{"compound": "reduced-density amorphous InGaZnO4 (ρ = 4.75 g cm⁻³)", "system": "In atom (bonded to 5 O at 2.08 to 2.13 Å), sample 7, generated by quenching, no defect introduced", "method": "LAK on r2SCAN geometries", "remark": "such values missed their lab check, which had only other elements; a learned potential made the glass", "C_Q(¹¹⁵In) [MHz]": 131}